{"formula": "monoclinic HfO2", "sg": "P21/c", "case": "Mg_Hf center, net spin 2 μB at charge +2 and 1 μB at charge +1", "xc": "HISS", "remark": "the same atoms are lower as another defect; such values missed their lab check", "effective phonon energy ħΩ in charge state +2, along the +2/+1 configuration coordinate [meV]": 27, "relaxation energy in charge state +1, from the equilibrium geometry of charge state +2 [eV]": 1.47, "Huang-Rhys parameter for charge state +1, from the relaxed geometry of charge state +2": 45, "effective phonon energy ħΩ in charge state +1, along the +2/+1 configuration coordinate [meV]": 29, "emission bandwidth at 0 K for electron capture by a center of charge +2 [eV]": 0.55}